Computed values

Calculations on orthorhombic CuMoCa2 in Immm with r2SCAN yield a heat of formation of 0.00 eV atom⁻¹.
With HSEsol, we obtain for tetragonal NO6Zr2PF6 in I41md a heat of formation of -2.70 eV atom⁻¹.